NiAsO4 [I41md] / r²SCAN+U and HSE06 / largest shear thickness coupling k2 5.5 % / largest clamped film e31f 1.46 C/m² / largest harvesting figure 13.0 GPa
IrPTe [P213] / r2SCAN / largest shear thickness coupling k2 0.2 % / largest clamped film e31f 0.20 C/m² / largest harvesting figure 0.2 GPa